r²SCAN+rVV10 predicts that Tb₃YS₆ (space group No. 148) has a hole mass (in the ab plane) of 1.0 m_e and a hole mass (along c) of 2.0 m_e. r²SCAN+rVV10 predicts that RbTeS₃ (space group No. 2) has a nearest neighbours (S–S) of 2.09 Å, a nearest neighbours (Te–S) of 2.32 Å and a nearest neighbours (Rb–S) of 3.31 Å. r²SCAN shifted to the HSE06 gap predicts that FrCr₅Se₈ (space group No. 12) has a refractive index at long wavelengths of 3.30, an electronic permittivity of 10.9, a refractive index at 589 nm of 3.25, a birefringence at long wavelengths of 0.190, a birefringence at 589 nm of 0.579 and an onset of direct absorption at 1 per μm of 1.23 eV. r2SCAN predicts that La₂BeSiN (space group No. 11) has a resistivity times mean free path along worst axis of 76.5 ×10⁻¹⁶ Ω m². r2SCAN predicts that Mg₂AuGe (space group No. 59) has a computed band gap with spin-orbit coupling of 0.00 eV. r2SCAN gives CoRh₄Ga₅ (space group No. 123) a states at the Fermi level of 0.27 per eV per atom. r2SCAN gives RhIr2Pt6 (space group Fmmm) a mean Bader charge (Rh) of 0.27 e, a mean Bader charge (Ir) of 0.13 e and a mean Bader charge (Pt) of -0.09 e. r²SCAN+rVV10 shifted to the HSE06 gap predicts that Cs5H2F3 (space group C2/m) has an onset of direct absorption at 1 per μm of 4.50 eV, a computed onset above band gap of 0.21 eV, an onset of direct absorption at 10 per μm of 4.69 eV, a direct absorption at 589 nm of 0.00 per μm and an efficiency of an ideal solar cell 0.5 μm thick by direct absorption of 0.0 %. r²SCAN shifted to the HSE06 gap + spin-orbit coupling predicts that cesium nonachlorodibismuthate (Cs₃Bi₂Cl₉) (space group No. 164) has a refractive index at long wavelengths of 1.95, an electronic permittivity of 3.80, a refractive index at 589 nm of 2.06, a birefringence at long wavelengths of 0.001, a birefringence at 589 nm of 0.004 and a Abbe number of 8.7. r2SCAN gives DyMoO₄Br (space group No. 2) a nearest neighbours (Mo–O) of 1.74 Å, a nearest neighbours (Dy–O) of 2.27 Å and a nearest neighbours (Dy–Br) of 2.89 Å. r2SCAN gives Mg₆Ga₅Ge (space group No. 65) a reflectance (450 nm) of 70 %, a reflectance (550 nm) of 69 %, a reflectance (633 nm) of 72 % and a reflectance (650 nm) of 72 %. r2SCAN predicts that VFe₅Al₄ (space group No. 123) has an elastic constant (C11) of 321 GPa, an elastic constant (C12) of 81.1 GPa, an elastic constant (C13) of 108 GPa, an elastic constant (C33) of 215 GPa, an elastic constant (C44) of 119 GPa and an elastic constant (C66) of 74.8 GPa. r2SCAN gives WCrB2 (space group I-4m2) a magnetic moment of 0.0 μB per atom. r²SCAN+U shifted to the HSE06 gap predicts that Sr2CrPuO6 (space group P-1) has a refractive index at long wavelengths of 2.23, an electronic permittivity of 4.99, a refractive index at 589 nm of 2.39, a birefringence at long wavelengths of 0.160, a birefringence at 589 nm of 0.290 and an onset of direct absorption at 1 per μm of 2.65 eV. r2SCAN predicts that Mg₃Al₄ (space group No. 166) has a permittivity at 633 nm (ε1) of -39 and a permittivity at 633 nm (ε2) of 31. r2SCAN gives Y3Ru4Ga4 (space group I-43m) an absorption of a small sphere in water (400 to 700 nm) of 15 μm²/μm³ and an absorption of a small sphere in water (700 to 1350 nm) of 5.7 μm²/μm³. r2SCAN gives Sc₃Pd₄In₂ (space group No. 164) a resistivity times mean free path along worst axis of 26.4 ×10⁻¹⁶ Ω m². r2SCAN predicts that Sc₂Ni₂Ga (space group No. 71) has an interband ε2 (0.5 eV) of 61, an interband ε2 (0.75 eV) of 35, an interband ε2 (1 eV) of 23, an interband ε2 (1.25 eV) of 20, an interband ε2 (1.5 eV) of 20 and an interband ε2 (2 eV) of 18. r2SCAN gives Cs2Pt(CO3)2 (space group C2/m) an electrons per atom (filled shells, O 2p) of 4.8 and a band centre from the valence band top (filled shells, O 2p) of -4.54 eV. r2SCAN predicts that LiMnH₃ (space group No. 59) has an interband ε2 (0.5 eV) of 13, an interband ε2 (0.75 eV) of 13, an interband ε2 (1 eV) of 12, an interband ε2 (1.25 eV) of 9.9, an interband ε2 (1.5 eV) of 8.1 and an interband ε2 (2 eV) of 6.0. r2SCAN gives Cu₆AuZn₂ (space group No. 12) a mean Bader charge (Cu) of 0.00 e, a mean Bader charge (Au) of -0.70 e and a mean Bader charge (Zn) of 0.34 e. r2SCAN predicts that Nb₁₄WGe (space group No. 65) has a resistivity times mean free path along worst axis of 13.9 ×10⁻¹⁶ Ω m². r2SCAN predicts that Cu₂MnIn (space group No. 225) has a mean interband ε2 from 800 to 2500 nm of 11. HSE06 gives LiGaOS (space group No. 26) a computed least direct gap of 4.64 eV and a computed band gap with spin-orbit coupling of 4.37 eV. r2SCAN predicts that Co₃Ni (space group No. 65) has a volume of 11 Å³ per atom. HSE06 gives Cu3SiS4 (space group Pmn21) a computed band gap of 0.0 eV. r2SCAN gives La₃AuGe (space group No. 2) a mean Bader basin volume (La) of 28.5 Å³, a mean Bader basin volume (Au) of 32.9 Å³ and a mean Bader basin volume (Ge) of 31.8 Å³. r2SCAN gives Mg₁₄SnSi (space group No. 187) a mean Bader charge (Mg) of 1.01 e, a mean Bader charge (Sn) of -3.11 e and a mean Bader charge (Si) of -3.00 e. r²SCAN shifted to the HSE06 gap gives Rb₇Au₅O₂ (space group No. 71) a refractive index at 589 nm (along a) of 2.27, a refractive index at 589 nm (along b) of 2.24 and a refractive index at 589 nm (along c) of 2.31. r2SCAN predicts that La₁₂Rh₆In (space group No. 204) has a field gradient Vzz (La) of -8.02 ×10²¹ V/m², a field gradient's asymmetry (La) of 0.39, a quadrupole coupling size (La) of 40.0 MHz, a highest NQR line (La) of 8.43 MHz, a field gradient Vzz (Rh) of 12.2 ×10²¹ V/m² and a field gradient's asymmetry (Rh) of 0.67. r2SCAN gives YHfNi₂As₂ (space group No. 194) a permittivity at 633 nm (ε1) of 9.9 and a permittivity at 633 nm (ε2) of 13. r2SCAN predicts that Ba₂PdOsO₆ (space group No. 12) has a sizes of spin moments (with spin-orbit coupling, Os) of 0.73 μB.